Computed values

Task: estimate the r²SCAN result for hexagonal Rh6B2Sn3Bi2 (P-62m, #189).
Answer: density of states N(E) averaged over approximately E_F ± 0.4 eV 0.407 states/eV per atom

Task: estimate the r²SCAN result for Cs2TlAs (Amm2).
Answer: m_h* (harmonic average over directions) 2.361 m0